Computed values

We ran r2SCAN, from the optical spectrum on Y<sub>3</sub>C<sub>2</sub> (P-3m1, trigonal) and found that its Drude plasma frequency is 2.12 eV.
We ran r2SCAN+rVV10, from the optical spectrum on BiIn4Te3 (I4/mmm) and found that its Drude plasma frequency is 6.05 eV.
When FeCo<sub>2</sub> (I4/mmm, tetragonal) is calculated with r2SCAN, from the optical spectrum, the Drude plasma frequency is 7.28 eV.
When AlTi<sub>4</sub>N<sub>3</sub> MAX phase is calculated with r2SCAN+rVV10, from the optical spectrum, the Drude plasma frequency is 1.69 eV.
We ran r2SCAN, from the optical spectrum on CaUPt2Ge2 (Pmn21) (wavelength: 633, thickness: 10) and found that its Drude plasma frequency is 1.37 eV.
When Ba<sub>2</sub>Ti<sub>2</sub>O<sub>5</sub> (P4/mmm, tetragonal) is calculated with r2SCAN, from the optical spectrum, the Drude plasma frequency is 1.74 eV.
We ran r2SCAN, from the optical spectrum on Ta3AlB8 (P6/mmm) and found that its Drude plasma frequency is 5.99 eV.
We ran r2SCAN+rVV10, from the optical spectrum on Mo<sub>9</sub>NiSi<sub>6</sub> (I-42m, tetragonal) and found that its Drude plasma frequency is 2.21 eV.
When 1T-PdS<sub>2</sub> is calculated with r2SCAN, from the optical spectrum, the Drude plasma frequency is 3.08 eV.
When TlNbS<sub>2</sub> (P-6m2, hexagonal) is calculated with r2SCAN, from the optical spectrum, the Drude plasma frequency is 2.06 eV.
We ran r2SCAN, from the optical spectrum on Li<sub>3</sub>Ta<sub>12</sub>O<sub>31</sub> (Pm, monoclinic) and found that its Drude plasma frequency is 1.21 eV.
We ran r2SCAN, from the optical spectrum on MgAl<sub>7</sub> (Fm-3m, cubic) (wavelength: 555, thickness: 10) and found that its Drude plasma frequency is 10.07 eV.
We ran r2SCAN+rVV10, from the optical spectrum on Ta<sub>5</sub>W<sub>4</sub> (I4/mmm, tetragonal) and found that its Drude plasma frequency is 6.06 eV.
When Bi<sub>3</sub>Cu<sub>2</sub>Sb<sub>3</sub>O<sub>14</sub> (R-3m, rhombohedral) is calculated with r2SCAN+rVV10, from the optical spectrum, the Drude plasma frequency is 0.54 eV.
When PuSb (P4/mmm, tetragonal) is calculated with r2SCAN, from the optical spectrum, the Drude plasma frequency is 3.43 eV.
When Ti<sub>3</sub>Si<sub>2</sub> (P4/mbm, tetragonal) is calculated with r2SCAN, from the optical spectrum, the Drude plasma frequency is 3.46 eV.